DFT results

rhombohedral ordered Cd0.5Zn0.5O (space group R3m, No. 160) / DFT (r2SCAN) / length of lattice vector a 3.374 angstrom / c-axis length 17.08 angstrom
Al3GaO6 (space group R3), neutral Al vacancy (site 3 of 3), 40-atom cell / DFT (LDA) / total magnetization of the cell 3 Bohr magnetons / max. atomic spin moment m_s 0.424 Bohr magnetons